{"formula": "monoclinic CuHg2AlSeS3", "sg": "Cm", "xc": "DFT-r2SCAN", "conduction-band effective mass [m₀]": 0.09}
{"formula": "tetragonal SrCaO2", "sg": "I41/amd", "xc": "revTPSS", "conduction-band effective mass [m₀]": 0.53}
{"formula": "monoclinic Hg4Zn2SeTe5", "sg": "Cm", "xc": "HISS", "conduction-band effective mass [m₀]": 0.06}
{"formula": "tetragonal NaCdPSe4", "sg": "I-4", "xc": "DFT-PBEsol", "conduction-band effective mass [m₀]": 0.36}
{"formula": "Re2As3P5", "sg": "P1", "xc": "HISS", "conduction-band effective mass [m₀]": 0.26}
{"formula": "hexagonal RbNaSc2S4", "sg": "P-6m2", "xc": "DFT-PBEsol", "conduction-band effective mass [m₀]": 0.65}
{"formula": "triclinic In2AlGaS6", "sg": "P1", "xc": "EV93", "conduction-band effective mass [m₀]": 0.33}
{"formula": "triclinic YTiBr2Cl4", "sg": "P1", "xc": "BEEF-vdW", "remark": "doubtful", "conduction-band effective mass [m₀]": 4.84}